monoclinic hafnium oxide (P2_1/c, #14), Nb_Hf-V_O pair, charge -3, spin 1, on the O site with 3 Hf at a mean 2.08 Å, about C1 symmetry, nucleus: O with 2 Hf at 1.98 to 2.05 Å and 1 Nb at 2.17 Å, 2.17 Å from the atom with the most spin by r2SCAN on HSE06 geometries (remark: the ground state is unsure) → eQV_zz/h at the ¹⁷O nucleus -1.23 MHz, Voronoi atomic spin population ρ 0.055 electrons